Calculated properties

Q: What does DFT-PBEsol give for the (110) surface of monoclinic Ba₂Ca₃Ag₂ (C2/m, monoclinic) (8.4 Å thick film)?
A: The surface energy per unit area is 0.55 J m-2.